DFT results

1. clean Ru(0001) surface, F atom (bonded to S, and to Ru of the surface; one of 2 alike) of intact adsorbed SF4, coverage 0.99 × 10¹⁴ cm⁻²: PBEsol ΔSCF on r2SCAN+rVV10 geometries (remark: not checked against measurements; at best metastable, as a reacted form is lower) core-level F 1s binding-energy shift (relative to F bonded to S in gaseous SF4, 1.66 Å from its heavy neighbour, after adding the adsorbate-free surface's work function) -3.77 eV
2. monoclinic HfO2 (P2_1/c, No. 14), Al–F complex (Al_Hf–F_i), charge -2, on the O site with 3 Hf at 2.04 to 2.14 Å, atom: F with 3 Hf at 2.14 to 2.49 Å, 7 O at 2.37 to 2.75 Å and 1 Al at 2.68 Å, part of the defect: PBEsol ΔSCF on r2SCAN geometries (remark: such values missed their lab check, which had only other elements) core-level F 1s binding-energy shift (relative to F on O's site at charge +1) -1.92 eV